r²SCAN+U shifted to the HSE06 gap run on triclinic CoMnO₄ (P-1, No. 2) finished: refractive index n (λ → ∞) = 3.19, electronic contribution to the dielectric constant = 10.2, RI at 589 nm = 4.04, optical birefringence (λ → ∞) = 0.568, birefringence at a wavelength of 589 nm = 1.132, optical absorption edge at 1 μm⁻¹ (direct transitions only) = 1.89 eV
r2SCAN run on tetragonal Pt₃CuBe₂ (P4/mmm, No. 123) finished: N(EF) = 0.25 per eV per atom
r²SCAN+U run on orthorhombic TlCrO₃ (Pnma, No. 62) finished: calculated bandgap energy = 0.49 eV
r2SCAN run on MnPd4 (I4/m) finished: modulus of the palladium nuclear quadrupole coupling e²Qq/h = 29.6 MHz, Pd NQR frequency ν_NQR (highest line) = 8.87 MHz